Calculated properties

Compound  Space group  experimental value  Theory  Density [g/cm³]
tetragonal manganese selenate  I-4  MnSeO4 (α, NiSO4 type, Cmcm): density = 4.175 g/cm³ (X-ray density)  r²SCAN+U  2.86